Computed values

We ran r²SCAN on Al-doped SiGe (F-43m, 3.7×10²⁰ cm⁻³, 1.56% of Ge sites substituted) (periodically doped ordered alloy, neutral impurities, r2SCAN cell parameters from before doping, excluding SOC) (remark: the same calculation in HSE06 missed its lab check) and found that its optical effective mass of holes m*_opt is 0.305 m_e and its Drude plasma frequency is 1.29 eV.